## a-HfO₂ (6.7 OH/nm²), MoO2Cl2 adsorbed on a full inhibitor layer of bis(dimethylamino)dimethylsilane (bound by SiMe2(NMe2)2 + H* → SiC4H12N* + C2H7N; 1.7 per nm²), less one molecule per cell,, 1.19 nm² cell
r2SCAN+rVV10 results
remark: not checked against measurements; includes a rearrangement of the surface; one patch of a glass that a learned potential made
molecular adsorption energy (negative if bound): -1.54 eV

## clean W(110) surface, bis(acetylacetonato)dioxomolybdenum adsorbed on a full inhibitor layer of aniline (bound by aniline → C6H6N* + ½ H2; 2.7 per nm²), 1.48 nm² cell
transition-state theory on optB88-vdW//r2SCAN+rVV10 results
remark: not checked against measurements; with estimated vibrations
Arrhenius activation energy of molecular desorption (250 °C): 2.81 eV
log10 of the rate constant of molecular desorption in s⁻¹ (150 °C): -10.6
log10 of the rate constant of molecular desorption in s⁻¹ (250 °C): -4.2
log10 of the rate constant of molecular desorption in s⁻¹ (350 °C): 0.1

## bare TiN(100), reaction Ir(acac)3 → IrC5H7O2* + C5H7O2* + C5H7O2* (in which further bonds part too; Ir(acac)3 = tris(acetylacetonato)iridium), 1.78 nm² cell, gas at 10 Pa
transition-state theory on rev-vdW-DF2//r2SCAN+rVV10 results
remark: this method missed its lab check on sticking probabilities; a structure isn't fully relaxed; other bonds change too; the adsorbed molecule has a nearly broken bond
log10 of the net rate per site in s⁻¹, ignoring competing reactions (150 °C): 4.1
log10 of the net rate per site in s⁻¹, ignoring competing reactions (250 °C): 4.0
log10 of the net rate per site in s⁻¹, ignoring competing reactions (350 °C): 4.0
log10 of the net rate per site in s⁻¹, ignoring competing reactions (450 °C): 3.9

## a-SiO₂ (4.1 OH/nm²), GaCl3 adsorbed on a full inhibitor layer of (dimethylamino)trimethylsilane (bound by SiMe3(NMe2) + H* → SiC3H9* + C2H7N; 2.8 per nm²), 1.45 nm² cell, gas at 10 Pa
transition-state theory on rev-vdW-DF2//r2SCAN+rVV10 results
remark: not checked against measurements; one patch of a glass that a learned potential made; the slab has a lower form; with estimated vibrations
log10 of the equilibrium fractional coverage by the intact molecule, ignoring reactions (250 °C): -8.5

## hydroxylated hexagonal La₂O₃(0001) (10.0 OH/nm²), reaction Ru(tmm)(CO)3 → RuC7H6O3* (in which the surface's O-H bond parts; Ru(tmm)(CO)3 = tricarbonyl(trimethylenemethane)ruthenium) at a full inhibitor layer of aniline (bound by aniline + OH* → C6H6N* + H2O; 3.3 per nm²), less one molecule per cell,, 1.20 nm² cell, gas at 10 Pa
transition-state theory on r2SCAN+rVV10 results
remark: not checked against measurements; the slab has a lower form; the surface has many forms, and lower ones may exist; with estimated vibrations
Arrhenius activation energy of the reaction from the adsorbed state (250 °C): 0.98 eV
log10 of the prefactor of the reaction from the adsorbed state in s⁻¹ (250 °C): 12.4
log10 of the rate constant of the reaction from the adsorbed state in s⁻¹ (250 °C): 3.0
log10 of the forward rate per site in s⁻¹, ignoring the reverse reaction (250 °C): -3.7

## clean Cu(111) surface, reaction Cu(dmap)2 → Cu(dmap)* + dmap* (Cu(dmap)2 = bis(1-dimethylamino-2-propoxo)copper), 1.48 nm² cell
optB88-vdW//r2SCAN+rVV10 results
remark: r2SCAN+rVV10 missed its lab check on barriers; a higher saddle may lie on the way
transition-state energy (relative to the separated reactants): -1.91 eV

## clean Ru(0001) surface, reaction Ru(C6H6)(chd) → Ru(chd)* + C6H6* (Ru(C6H6)(chd) = (benzene)(1,3-cyclohexadiene)ruthenium) at a full inhibitor layer of bis(dimethylamino)dimethylsilane (bound by SiMe2(NMe2)2 → SiC6H17N2* + ½ H2; 1.9 per nm²), 1.57 nm² cell, gas at 10 Pa
transition-state theory on optB88-vdW//r2SCAN+rVV10 results
remark: not checked against measurements; from a constrained structure, not a true saddle; the inhibitors move aside, over an unknown barrier; the top may be a constrained point on the way into the layer; with estimated vibrations
log10 of the net rate per site in s⁻¹, ignoring competing reactions (150 °C): -7.5
log10 of the net rate per site in s⁻¹, ignoring competing reactions (250 °C): -6.6

## clean Mo(110) surface, reaction AlCl3 → AlCl* + Cl* + Cl* at a full inhibitor layer of (dimethylamino)trimethylsilane (bound by SiMe3(NMe2) → SiC5H14N* + ½ H2; 2.0 per nm²), less one molecule per cell,, 1.54 nm² cell, gas at 10 Pa
transition-state theory on optB88-vdW//r2SCAN+rVV10 results
remark: not checked against measurements; an upper limit; with estimated vibrations
log10 of the reaction probability per collision (250 °C): 0.0

## a-Si₃N₄ with 4.3 NH₂/nm² and 4.3 NH/nm², reaction N-H* + Ru(EtCp)2 → N-Ru(EtCp)* + EtCpH (Ru(EtCp)2 = bis(ethylcyclopentadienyl)ruthenium) at a full inhibitor layer of phenol (bound by phenol → C6H5O* + H*; 1.7 per nm²), 1.16 nm² cell, gas at 10 Pa
transition-state theory on optB88-vdW//r2SCAN+rVV10 results
remark: not checked against measurements; its edge-sharing tetrahedra may be unusually reactive; one patch of a glass that a learned potential made; the slab has a lower form; with estimated vibrations
log10 of the net rate per site in s⁻¹, ignoring competing reactions (150 °C): -16.8
log10 of the net rate per site in s⁻¹, ignoring competing reactions (250 °C): -13.5
log10 of the net rate per site in s⁻¹, ignoring competing reactions (350 °C): -11.5